Simulation summary

crystal & space group & case & functional & result \\
\hline
Pd$_5$Sc$_4$Zr & P4/mmm, No. 123 & (110) face, 9.1 Å slab & HSE06 hybrid DFT & computed band gap E$_g$ 0.00 eV \\
HfPdZn$_2$ & F$\bar{4}$3m, No. 216 & - & r2SCAN meta-GGA & a-axis lattice constant 6.315 Å; density ρ 10.96 g/cm3; average nearest-neighbour interatomic distance 2.735 Å; shortest interatomic distance 2.735 Å \\